Computed values

compound	symmetry	system	functional	remark	surface energy [J/m2]
tetragonal CaY<sub>2</sub>Cu	P4/mmm	(110) slab, slab thickness = 12.4 Å	hybrid DFT (HSE06)	doubtful: it includes the strain energy of another functional's geometry	0.79
InSbO3	R3m	(11-20) surface, 5.9 Å film	DFT (LDA)	doubtful: it includes the strain energy of another functional's geometry	0.98
Ru3PtGa4	R-3m	(10-10) surface, 4.9 Å film	vdW-DF2	doubtful: it includes the strain energy of another functional's geometry	1.14
orthorhombic KPdH	Cmcm	(100) slab, slab thickness = 13.6 Å	HISS+SOC	doubtful: it includes the strain energy of another functional's geometry	0.31
tetragonal Ca<sub>4</sub>Mg	P-42<sub>1</sub>c	(001) slab, slab thickness = 15.4 Å	hybrid DFT (HSE06)	doubtful: it includes the strain energy of another functional's geometry	0.57
orthorhombic MgHgS<sub>2</sub>	Pna2<sub>1</sub>	(010) slab, slab thickness = 8.1 Å	DFT (r2SCAN)	-	0.40
monoclinic Ba<sub>3</sub>Zn<sub>4</sub>Ge<sub>2</sub>	C2/m	(010) slab, slab thickness = 4.4 Å	hybrid DFT (HSE06)	doubtful: it includes the strain energy of another functional's geometry	0.62
trigonal Cd<sub>2</sub>HgSSe<sub>2</sub>	P3m1	(11-20) slab, slab thickness = 8.5 Å	DFT (r2SCAN)	-	0.31